Simulation summary

rhombohedral ordered Hf0.75Ti0.25C(11-20) surface [R-3m, rhombohedral], 4.8 Å film; SevenNet-l3i5 (machine-learned potential); surface energy: 3.3 J/m2